First-principles data

Within DD-r²SCANH, triclinic C7H6ClNO2 (P-1) (at 4.5 GPa) is found to have a computed minimum direct band gap of 5.678 eV.

Ga2Al3PAs4 (Imm2) was studied in r²SCAN, where its electron effective mass m* equals 0.18 mₑ.

monoclinic Al4BInP6 (Cm) was studied in MN15, where its computed E_g equals 2.99 eV.

As measured, SnS2 (P-3m1) has a refractive index of 2.85 (in the basal plane). Within r²SCAN+rVV10, 4H-SnS2 (P63mc) is found to have an absorption edge at α = 10 μm⁻¹ of 2.708 eV, a reflectance at 589 nm of 25.90 %, an optical constant n at 589 nm of 3.072, a k at 589 nm of 0.030, an optical constant n at 193 nm of 2.428 and a k at 193 nm of 2.353.

tetragonal Ir6MnTa (P4/mmm) (spins parallel) was studied in GGA-PBEsol, where its volume per atom equals 14.2 Å³/atom.

LaSnSbO6 (P-31c) was studied in HSE, where its volumetric mass density equals 6.158 g/cc, its average nearest-neighbor distance equals 2.050 Å, its a-axis lattice constant equals 5.336 Å and its c lattice constant equals 10.39 Å.

trigonal BrSbTe (P3m1) was studied in DD-RSH-CAM, where its computed minimum direct band gap equals 1.269 eV and its median optical excitation energy equals 3.674 eV.

Within HSE, monoclinic BiCs2O4Sb (C2) is found to have a computed E_g of 3.31 eV.

Within PET-MAD-S 1.6 (machine-learned potential), Li2HgSnS2Te2 (C2) (+3.6% shear strain between [010] and [001]) is found to have an energy relative to the unstrained structure of 2.144 meV atom⁻¹ and a τ of 0.701 GPa.

tetragonal As3PbPd4Sr2 (P-4m2) (-0.75% biaxial strain in the (110) plane) was studied in MS-B86bl, where its volume per atom equals 21.0 Å³/atom.

Within r²SCAN, Be5Fe (F-43m) is found to have a volume per atom of 8.4 Å³/atom.

tetragonal PtTa2 (I4/mmm) was studied in EAM (force field) (remark: doubtful: it relaxed to a cell whose proportions differ from the given one's by over 8%), where its volume per atom equals 16.8 Å³/atom.

Within r²SCAN+rVV10, Bi3SbTe6 (R-3m) (R-3m order with 17% unlike pairs) is found to have an electron effective mass m* of 0.16 mₑ.

Within r²SCAN+D3(BJ), orthorhombic Mo3S6Se2W (Imm2) (at 1 GPa) is found to have a computed minimum direct band gap of 1.221 eV.

triclinic PS2ScSe2 (P1) was studied in GGA-PBEsol, where its volume per atom equals 23.8 Å³/atom.

Within GGA-PBEsol, rhombohedral AuO2Sr (R-3m) is found to have a θ_D from the mean sound velocity of 182.8 K.

monoclinic Fe2PdTe4 (C2/m) (spins 90° spiral) was studied in GGA-PBEsol, where its average nearest-neighbor distance equals 2.576 Å.

orthorhombic Al6Co5Pt (Cmmm) was studied in GGA-PBEsol, where its net spin moment equals 0.12 Bohr magnetons per atom.

Within GGA-PBEsol, cubic BaCuH6Ti (F-43m) is found to have a density of states within about 0.2 eV of the Fermi energy of 0.857 states/eV per atom, a spin polarisation near the Fermi level of 86.04 % and a maximum spin magnetic moment on a single atom of 0.805 μB.

Within mBEEF, Co3Al2Si (P4/mmm) (spins ferromagnetic) is found to have a density of states within about 0.4 eV of the Fermi energy of 0.304 states/eV per atom, a spin polarisation near the Fermi level of 53.21 % and a maximum spin magnetic moment on a single atom of 0.679 μB.

Within HSE, NbAgGe2 (P4/nmm) is found to have a ΔH_f of -0.18 eV atom⁻¹.

Within r²SCAN, orthorhombic Au2GeMgS4 (Pmn21) (remark: doubtful) is found to have an electron effective mass m* of 0.60 mₑ.

rhombohedral AlGa4NP4 (R3m) (-1.5% biaxial strain in the (0001) plane) was studied in HSE, where its volume per atom equals 17.9 Å³/atom.

TiAlN2 (Pmma) was studied in r²SCAN, where its volumetric mass density equals 4.048 g/cc and its average nearest-neighbor distance equals 1.930 Å.